{"formula": "gas-phase reaction LaCp3(CO) → LaCp3 + CO", "xc": "a collision-limit estimate on ωB97M-V//PBE0-D3(BJ)", "remark": "not checked against measurements; at the collision or kT/h limit", "upper bound on log10(k∞/s⁻¹) at 200 °C": 13.0, "upper bound on log10(k∞/s⁻¹) at 300 °C": 13.1}
{"formula": "gas-phase reaction SbH2(NHMe) → SbH + MeNH2", "xc": "transition-state theory on ωB97M-V//PBE0-D3(BJ)", "remark": "not checked against measurements; the products need a change of spin", "log10[k∞(200 °C)/s⁻¹]": -7.3, "log10[k∞(300 °C)/s⁻¹]": -3.7, "log10[k∞(400 °C)/s⁻¹]": -1.1}
{"formula": "SiBr2I2(ads) on Mo3Si(110) with Si termination", "xc": "RPBE//rev-vdW-DF2", "remark": "the same calculation in rev-vdW-DF2 missed its lab check on binding energies", "harmonic free energy of adsorption at 10 Pa and 200 °C [eV]": 0.63, "harmonic free energy of adsorption at 10 Pa and 300 °C [eV]": 0.90, "harmonic free energy of adsorption at 10 Pa and 400 °C [eV]": 1.18}
{"formula": "hexagonal nickel antimonide", "case": "r2SCAN lattice parameters and atomic positions", "xc": "r2SCAN", "average carrier speed at the Fermi level [×10⁵ m/s]": 8.51}
{"formula": "amorphous Al2O3 with 7.2×10¹⁴ OH/cm²", "case": "tricarbonyl(cycloheptatriene)molybdenum adsorbed on a full inhibitor layer of bis(dimethylamino)dimethylsilane (bound by SiMe2(NMe2)2 + H* → SiC4H12N* + C2H7N; 1.8 per nm²), A = 1.11 nm² per cell", "xc": "r²SCAN+rVV10", "remark": "not checked against measurements; one patch of a glass that a learned potential made; the slab has a lower form", "molecular adsorption energy (negative if bound) [eV]": -0.68}
{"formula": "surface reaction Mo(HN(CH3)2)(NH)(ads) → Mo(NH)(ads) + HN(CH3)2(ads) on Mo/N-terminated β-Mo2N(001)", "xc": "RPBE//rev-vdW-DF2", "transition-state energy relative to the adsorbed reactant [eV]": 1.29}
{"formula": "magnesium oxide", "case": "P atom occupying an O lattice site, charge +2, spin 1/2, about C2 symmetry, nucleus: P with 1 O at 1.74 Å and 4 Mg at 2.24 to 2.41 Å, part of the defect and with the most spin", "xc": "DD-PBE0 on HSE06 geometries", "remark": "this charge is never the stable one; the isotropic part lacks core polarization", "³¹P isotropic hyperfine interaction a_iso [MHz]": 88.9, "³¹P anisotropic hyperfine coupling constant b (A∥ = a + 2b) [MHz]": 271}
{"formula": "amorphous ternary oxide containing indium and zinc in a mole ratio of 1 to 1", "case": "O atom (neighbours In at 2.10 Å (which has 6 O), In at 2.18 Å (5 O), In at 2.20 Å (6 O), In at 2.22 Å (6 O)), melt-quench model no. 1, without defects", "xc": "r2SCAN", "remark": "not checked against measurements; a learned potential made the glass", "initial-state O 1s core-level binding energy shift relative to the O average in the defect-free film [eV]": -0.05}
{"formula": "(010)-oriented 180° domain boundary in polar orthorhombic Zr0.964Si0.036O2, space group Pca2_1", "case": "Pbca-type wall with reversal of the tetragonal pattern, polar layer facing polar layer, one random supercell of 168 sites", "xc": "HSE06 on r²SCAN+rVV10 geometries", "remark": "not checked against measurements; a lower form on the path isn't counted", "domain wall formation energy per unit area [mJ/m²]": 31}
{"formula": "H at an interstitial site in a-InGaZnO4", "case": "charge state -1, H forms a hydroxyl on an O with two Zn neighbours (2.02, 2.14 Å) and one In (2.40 Å), nearest other O 1.69 Å from H", "xc": "r2SCAN", "remark": "a learned potential made the glass; this method's wavenumbers just missed their lab check", "O-H stretching mode frequency (harmonic) [cm-1]": 3225, "O–H bond length [Å]": 0.989, "Bader charge of the hydrogen atom [e]": 0.60}
{"formula": "diamond cubic Si", "sg": "Fd-3m", "case": "Ag on Si's site, in its lowest form at each charge", "xc": "r2SCAN", "remark": "the spin is unsure", "relaxation volume ΔV_rel of the +1 charge state, Fermi energy at the valence band edge [Å³]": 5.1, "V_rel (q = +1, EF = CBM) [Å³]": 2.2, "rate of change of the formation energy with equibiaxial tensile strain in (001), charge +1, Fermi level at the top of the valence band [meV/%]": -39, "strain derivative of the defect formation energy for uniaxial stress along [110] (tensile strain positive), charge state +1, EF at the VBM, minimum over defect orientations [meV/%]": -48, "maximum strain derivative of the defect formation energy over orientations, uniaxial tension along [110], charge state +1, Fermi level at the VBM [meV/%]": 11}
{"formula": "the reaction NH* → H* + N* on Mo(110) precovered with 7.1 NH per nm²", "case": "1.12 nm² cell", "xc": "r²SCAN+rVV10//rev-vdW-DF2", "remark": "the same calculation in rev-vdW-DF2 missed its lab check on clean surfaces' barriers; the layer has a lower arrangement that the search missed; the layer rearranges into a higher form than its reference, and a lower one may exist; the search may have missed a lower arrangement of the layer", "ETS − E(separately adsorbed products) [eV]": 1.57, "ΔEa,app (covered − clean), with gas-phase reference states [eV]": 0.46}
{"formula": "oxygen-deficient Al-doped rutile TiO2 (2 Ti-site Al and 1 O vacancy in 8 f.u.)", "case": "lowest-energy config. found, (001) film, ε_biaxial = -2%, SG Cm, ideal rutile axes a ≤ b", "xc": "LDA", "remark": "not checked against measurements; undoped rutile TiO2 comes out much too soft; includes local shifts around the defects", "average polar displacement of Ti along a [Å]": 0.027, "site-averaged Ti polar displacement δb [Å]": 0.027, "site-averaged Ti polar displacement δc [Å]": 0.044, "ionic dipole moment per unit volume from formal charges [μC cm⁻²]": 10.4}
{"formula": "N-decorated O vacancy near the interface of amorphous HfO2 on amorphous In3GaZn2O8", "case": "2.9 Å from interface 1 on the amorphous In3GaZn2O8 side", "xc": "HISS", "remark": "one site in one model; shallow levels aren't counted; includes a wider rearrangement of the stack; its depth differs with its charge", "most stable defect charge state with the Fermi energy at the amorphous In3GaZn2O8 valence-band edge [e]": 4, "q at EF = E_CBM of amorphous In3GaZn2O8 [e]": -1}
{"formula": "gas-phase ligand-exchange reaction NbCl5 + Al(CH3)3 → Nb(CH3)Cl4 + Al(CH3)2Cl", "xc": "ωB97M-V//ωB97X-D3(BJ)", "Eckart tunneling correction factor for the highest transition state at 100 °C": 1, "Eckart tunneling correction factor for the highest transition state at 200 °C": 1, "Eckart tunneling correction factor for the highest transition state at 300 °C": 1, "Eckart tunneling correction factor for the highest transition state at 400 °C": 1}
{"formula": "silicon–oxygen bond hydrolysis by H2O(l) in hydrogen silsesquioxane modeled as the SiH3–OSiH3 cluster", "case": "associative mechanism, in pure water, 3 extra water molecules treated explicitly", "xc": "ωB97M-V/SMD//B3LYP-D4", "remark": "this method missed its lab check", "Eel(reactant complex) − Eel(separated reactants) [kJ/mol]": -18.1, "ΔE_elec of TS1 (Si–O formation, 2 H transfers) vs. separated reactants [kJ/mol]": 42.8, "adduct-intermediate electronic energy measured from the reactants at infinite separation [kJ/mol]": 42.0, "TS2 electronic energy referenced to the free reactants (Si-O bond-breaking step involving 2 H transfers) [kJ/mol]": 43.4, "electronic energy of the product complex relative to the isolated reactants [kJ/mol]": -12.2}
{"formula": "bare Cu(111)", "case": "P atom (bonded to 4 Cu of the surface) of reacted PCl3 (split into P (on Cu) and 3 × Cl (on Cu)), coverage 1.14 per nm²", "xc": "r²SCAN ΔSCF on r²SCAN+rVV10 geometries", "remark": "not checked against measurements; other products may be lower", "XPS chemical shift of P 2p3/2 vs. P bonded to 3 Cl in PCl3(g) (adsorbate-free surface work function added) [eV]": -7.26, "initial-state component of the P 2p3/2 XPS chemical shift with respect to P coordinated by 3 Cl in gaseous PCl3, after addition of the adsorbate-free substrate's work function [eV]": -3.10, "screening contribution ΔE_scr to the P 2p3/2 XPS shift from P with 3 Cl nearest neighbours in PCl3 vapour, after adding the surface's pre-adsorption work function [eV]": -4.16}
{"formula": "V_O–H complex near the a-SiO2/a-InGaZnO4 interface, model 2", "case": "0.5 Å from interface 2 on the amorphous SiO2 side", "xc": "HSE06", "remark": "one site in one model; includes a wider rearrangement of the stack; not checked against measurements", "binding energy relative to interstitial H 5.0 Å into amorphous SiO2, bound positive, Fermi level at the amorphous InGaZnO4 conduction band edge [eV]": 1.57}
{"formula": "beta-Si3N4 (0001) surface, 6.0 NH2/nm² + 6.0 NH/nm²", "case": "reaction N-MoCl4* + N2H4 → N-MoCl3(NHNH2)* + HCl (co-reactant's ligand exchange; following N-H* + MoCl5 → N-MoCl4* + HCl; the grafted Mo is bonded to one N of the surface; one surface proton has also moved), A = 1.50 nm² per surface cell", "xc": "r²SCAN+rVV10", "remark": "not checked against measurements", "pre-reaction adsorption energy, negative when bound [eV]": -1.04, "ΔE_rxn from the separated reactants to the separated products [eV]": 0.55, "best-site reaction energy including product desorption, from separated reactants to separated products (best of the sites found) [eV]": 0.41, "pre-desorption reaction energy, from separated reactants to adsorbed products [eV]": 0.16, "energy of desorption of the gaseous product [eV]": 0.40}
{"formula": "cubic yttria", "sg": "Ia-3, no. 206", "case": "O interstitial, charge -1, spin 1/2, about C1 symmetry, nucleus: O with 4 Y at 2.24 to 2.34 Å and 1 O at 2.29 Å, 2.29 Å from the atom with the most spin", "xc": "HSE06", "remark": "this charge is never the stable one", "integrated p spin density inside the atomic PAW sphere [electrons]": 0.227}
{"formula": "titanium monosilicide", "sg": "Pnma, no. 62", "case": "oxygen trapped by the silicon vacancy, O coordinated by 5 Ti", "xc": "RPBE on rescaled r²SCAN geometries", "remark": "not checked against measurements", "interstitial O–vacancy binding energy without zero-point correction (positive = attractive) [eV]": 2.95, "vacancy trap binding energy for the oxygen interstitial (attraction positive, r2SCAN ZPVE included) [eV]": 2.97}
{"formula": "alpha-quartz silica", "sg": "P3221, no. 154", "case": "Ga atom occupying a Si lattice site next to a N atom occupying an O lattice site, charge +1, spin 1/2, about C1 symmetry, nucleus: N with 1 O at 1.33 Å, 1 Si at 1.82 Å and 1 Ga at 1.95 Å, part of the defect and with the most spin", "xc": "r²SCAN on HSE06 geometries", "remark": "in a test radical the isotropic part was over 25% off the all-electron value", "isotropic hyperfine parameter A_iso of ¹⁴N [MHz]": 57.1, "¹⁴N anisotropic hyperfine constant b (A∥ = a + 2b) [MHz]": 36.1}
{"formula": "Rh2Si(0 1 1) slab", "sg": "Pnma, no. 62", "case": "outer planes as cut: Rh2/Si2/Si2/Rh2 at depths of 0.0/0.1/1.1/1.3 Å, axes: 5.5 × 3.9 × 7.4 Å", "xc": "RPBE//rev-vdW-DF2", "remark": "not checked against measurements", "E_surf (at mid-range chemical potentials) [J/m^2]": 1.8}
{"formula": "gallium antimonide", "xc": "HSE06 (partly with r²SCAN force constants) + Boltzmann transport (3- and 4-phonon scattering)", "remark": "only informally compared with measurements", "lattice thermal conductivity at room temperature without isotope scattering [W/(m·K)]": 42.0}
{"formula": "amorphous In-Ga-Zn-O (In:Ga:Zn = 2:2:1)", "case": "Ga atom (bonded to 4 O at 1.85 to 1.90 Å) (the higher in coupling of 2 such), melt-quench model no. 7, without defects", "xc": "HSE06 on r²SCAN geometries", "remark": "such values missed their lab check; a learned potential made the glass", "NQCC C_Q for Ga-71 [MHz]": 14.1}
{"formula": "isolated system of one neutral boron atom and one neutral sulfur atom", "case": "best candidate found for the electronic ground state", "xc": "scalar-relativistic r²SCAN", "ε_HOMO(R = 0.7 Å) [eV]": -2.13, "ε_HOMO(R = 0.8 Å) [eV]": -3.56, "ε_HOMO(R = 0.9 Å) [eV]": -5.00, "ε_HOMO(R = 1 Å) [eV]": -5.91, "ε_HOMO(R = 1.1 Å) [eV]": -6.42, "ε_HOMO(R = 1.2 Å) [eV]": -6.79}
{"formula": "Tl dissolved interstitially in amorphous silicon nitride SiN:H with 20% H", "case": "in charge state +3, EF = (E_VBM + E_CBM)/2, averaged over the most favourable site per cell", "xc": "DD-PBE0 on r²SCAN geometries", "remark": "not checked against measurements; the glass is a bond-switching model; the guest binds to a flaw of the glass in some cells", "insertion energy relative to an isolated Tl atom [eV]": 1.91}
{"formula": "shorted MIM structure with VN(001) plates and a (001)-oriented P4mm PbTiO3 insulator", "case": "17 cation planes thick, ending in TiO2, rock-salt VN strained to fit the film, abrupt single-domain model, at the interface that the polarization points away from", "xc": "r²SCAN+rVV10", "remark": "not checked against measurements; the electrode is strained by up to 5.3%", "distance between the film's outermost cation plane and the first electrode plane [Å]": 2.34, "out-of-plane buckling of the electrode's atomic layer adjacent to the film [Å]": 0.11, "σ_Bader (electrode half next to the interface) [e/nm²]": 4.01, "⟨q_Bader⟩ of the film's outermost O atoms [e]": -1.21, "maximum vertical offset Δz of the film's O from its outermost cations (positive toward the electrode) [Å]": 0.34}
{"formula": "gas-phase reaction Al(C2H5)2(hfac) → AlH(C2H5)(hfac) + C2H4", "case": "hfac: hexafluoroacetylacetonate", "xc": "transition-state theory on ωB97M-V//PBE0-D3(BJ) with Lindemann falloff", "remark": "this method missed its lab check on main-group rates", "lg(k/s⁻¹) at 300 °C in 100 Pa of N2": -6.9}
{"formula": "amorphous In-Ga-Zn-O (In:Ga:Zn = 1:3:2)", "case": "O atom (bonded to 1 In and 2 Ga; 2.14 Å from the defect) at an O vacancy holding two H (charge +2; as one H on metal and a hydroxyl; the missing O was bonded to 2 Ga and 1 Zn; nearest metals Ga at 1.9 Å, Ga at 2.0 Å, Zn at 2.9 Å, Ga at 3.3 Å and Ga at 3.3 Å)", "xc": "r2SCAN", "remark": "not checked against measurements; a learned potential made the glass; without the cell's charged background, about 0.2 eV higher per unit of positive charge; with the core hole its sign may differ", "initial-state O 1s core-level binding energy shift relative to the O average in the defect-free film [eV]": 0.58, "initial-state O 1s core-level shift (CLS) from the same atom's binding energy in the pristine structure [eV]": 0.43}
{"formula": "single Al adatom on free-standing monolayer h-BN with one B monovacancy under 2% biaxial tensile strain", "xc": "r²SCAN+rVV10", "remark": "this method missed its lab check", "depth of the deepest binding site below the free-atom energy (positive if bound) [eV]": 11.44, "E_f at the lowest-energy site (μ_Al = bulk Al) [eV]": -7.71, "energy of the most strongly bound site measured from the adatom state on the pristine sheet [eV]": -11.11}
{"formula": "gaseous CCl4", "case": "name: carbon tetrachloride", "xc": "ωB97M-V//ωB97X-D3(BJ)", "energy change of the cation on relaxation from the neutral geometry (cation consists of weakly bound fragments) [eV]": -0.69}